r2SCAN+rVV10 predicts that Ta(NMe2)5 adsorbed on bare Rh(111) (non-dissociative adsorption, θ = 1.01 nm⁻²) (remark: at best metastable, as a reacted form is lower in r2SCAN+rVV10) has a largest change in C-H bond length on adsorption of 0.023 Å. r2SCAN+rVV10 predicts that W(NtBu)2(NMe2)2 adsorbed on bare Ru(0001) (coverage 0.63 per nm², intact) (remark: partly dissociated, with a bond stretched by over 18%; at best metastable, as a reacted form is lower in r2SCAN+rVV10) has a largest change in C-H bond length on adsorption of 0.042 Å.